Computed values

We ran r2SCAN+rVV10 on NaMo3Se3 (space group P63/m) and found that its formation energy is -0.74 eV/atom. When Ruddlesden–Popper Sr3Ti2O7 (space group I4/mmm) is calculated with r2SCAN, the formation energy is -3.41 eV/atom. When La3B2N4 (space group Immm) is calculated with r2SCAN+rVV10, the formation energy is -1.57 eV/atom. We ran r2SCAN+rVV10 on Dy3SnSe2 (space group P-3m1) and found that its formation energy is -1.65 eV/atom. When IrTaO4 (space group I41md) is calculated with r2SCAN, the formation energy is -2.06 eV/atom. When RuIn2 (space group Fm-3m) is calculated with r2SCAN, the formation energy is 0.03 eV/atom. We ran r2SCAN+rVV10 on TaNi2Te2 (space group Pnma) and found that its formation energy is -0.38 eV/atom. When K2NiF4-type Rb2ZnF4 is calculated with HSE06, the formation energy is -2.72 eV/atom.